First-principles data

* amorphous SiO2 with a methylated surface, used as a model of SiOCH, having 2.8 Si-CH3 and 1.4 OH per square nanometer, reaction [C2H3O2]* + Ru(EtCp)(dmpd) → dmpd* + [C2H3O2]Ru(EtCp) (Ru(EtCp)(dmpd) = (2,4-dimethylpentadienyl)(ethylcyclopentadienyl)ruthenium) at a full inhibitor layer of acetic acid (bound by AcOH + OH* → C2H3O2* + H2O; 0.7 per nm²), 10 Pa gas pressure, 1.45 nm² cell: transition-state theory on HSE06-D3(BJ)//r2SCAN+rVV10 (remark: not checked against measurements; a higher saddle may lie on the way; from a constrained structure, not a true saddle; one patch of a glass that a learned potential made; the slab may have a lower form; with estimated vibrations) log10 of the net turnover frequency in s⁻¹ at 150 °C, neglecting competing reactions -44.0, log10 of the net turnover frequency in s⁻¹ at 250 °C, neglecting competing reactions -36.0, log10 of the net turnover frequency in s⁻¹ at 350 °C, neglecting competing reactions -30.5